{"compound": "bare MgO(100)", "system": "N atom (bonded to 2 C and Ti) of intact adsorbed Ti(NMe2)4, coverage 0.71 per nm²", "method": "HSE06 ΔSCF on r²SCAN+rVV10 geometries", "remark": "not checked against measurements", "N 1s core-level shift with respect to N bound to 2 C and Ti in gaseous Ti(NMe2)4 [eV]": -0.79}
{"compound": "2H-aluminium nitride", "system": "Cl_N, charge 0, atom: N with 5 Al at 1.96 to 2.06 Å, 4.2 Å from the defect", "method": "PBEsol ΔSCF on r²SCAN geometries", "remark": "such values missed their lab check", "EB(N 1s) − EB(N 1s, perfect crystal) [eV]": 0.80}